| compound | space group | method | result |
|---|---|---|---|
| Ni8MgY3 | R3m, #160 | r2SCAN | electric field gradient Vzz at Mg -0.07 ×10²¹ V/m²; asymmetry parameter η of the Mg EFG tensor 0.00; absolute value of eQV_zz/h at the magnesium nucleus 0.329 MHz; frequency of the uppermost Mg NQR line 0.099 MHz |
| ZnPtZrSc | Pmmm, #47 | r2SCAN | electric field gradient Vzz at Sc -2.92 ×10²¹ V/m²; asymmetry parameter η of the Sc EFG tensor 0.14; absolute value of eQV_zz/h at the scandium nucleus 15.5 MHz; frequency of the uppermost Sc NQR line 3.32 MHz; electric field gradient Vzz at Zr 6.21 ×10²¹ V/m²; asymmetry parameter η of the Zr EFG tensor 0.10 |
| C10H16N2O4 | P2_1/c, #14 | r2SCAN+rVV10 | electric field gradient Vzz at N -8.98 ×10²¹ V/m²; asymmetry parameter η of the N EFG tensor 0.47; absolute value of eQV_zz/h at the nitrogen nucleus 4.44 MHz; frequency of the uppermost N NQR line 3.85 MHz |
| AlY4Si4 | C2/m, #12 | r2SCAN | electric field gradient Vzz at Al -1.90 ×10²¹ V/m²; asymmetry parameter η of the Al EFG tensor 0.12; absolute value of eQV_zz/h at the aluminum nucleus 6.73 MHz; frequency of the uppermost Al NQR line 2.01 MHz |
| Ga5Rh6Y | Cmmm, #65 | r2SCAN | electric field gradient Vzz at Y 1.25 ×10²¹ V/m²; asymmetry parameter η of the Y EFG tensor 0.48 |
| Sn2PdMgSr | I-4m2, #119 | r2SCAN | electric field gradient Vzz at Sn -10.9 ×10²¹ V/m²; asymmetry parameter η of the Sn EFG tensor 0.49 |
| TlCuZrTe3 | P21/m | r2SCAN+rVV10 | electric field gradient Vzz at Zr -2.91 ×10²¹ V/m²; asymmetry parameter η of the Zr EFG tensor 0.02; absolute value of eQV_zz/h at the zirconium nucleus 12.4 MHz; frequency of the uppermost Zr NQR line 3.72 MHz |
| Y2VZnN | P4/mmm | r2SCAN | electric field gradient Vzz at Zn -0.02 ×10²¹ V/m²; electric field gradient Vzz at N -3.41 ×10²¹ V/m²; asymmetry parameter η of the N EFG tensor 0.00; absolute value of eQV_zz/h at the nitrogen nucleus 1.69 MHz; frequency of the uppermost N NQR line 1.26 MHz |
| InMnLaSe3 | Pnma, #62 | r2SCAN+rVV10 | electric field gradient Vzz at La 5.33 ×10²¹ V/m²; asymmetry parameter η of the La EFG tensor 0.81; absolute value of eQV_zz/h at the lanthanum nucleus 26.5 MHz; frequency of the uppermost La NQR line 5.29 MHz; electric field gradient Vzz at Mn 3.68 ×10²¹ V/m²; asymmetry parameter η of the Mn EFG tensor 0.59 |
| Ni2LaSrSb2 | P-3m1, #164 | r2SCAN | electric field gradient Vzz at Sr -2.20 ×10²¹ V/m²; asymmetry parameter η of the Sr EFG tensor 0.00; absolute value of eQV_zz/h at the strontium nucleus 16.2 MHz; frequency of the uppermost Sr NQR line 2.70 MHz; electric field gradient Vzz at La -3.19 ×10²¹ V/m²; asymmetry parameter η of the La EFG tensor 0.00 |
| PdCo2Nb8Sb4 | I-42m, #121 | r2SCAN | electric field gradient Vzz at Nb 6.46 ×10²¹ V/m²; asymmetry parameter η of the Nb EFG tensor 0.68; absolute value of eQV_zz/h at the niobium nucleus 50.0 MHz; frequency of the uppermost Nb NQR line 8.01 MHz; electric field gradient Vzz at Co 0.88 ×10²¹ V/m²; asymmetry parameter η of the Co EFG tensor 0.72 |
| RhRu5 | Cm, #8 | r2SCAN | electric field gradient Vzz at Rh -0.92 ×10²¹ V/m²; asymmetry parameter η of the Rh EFG tensor 0.47 |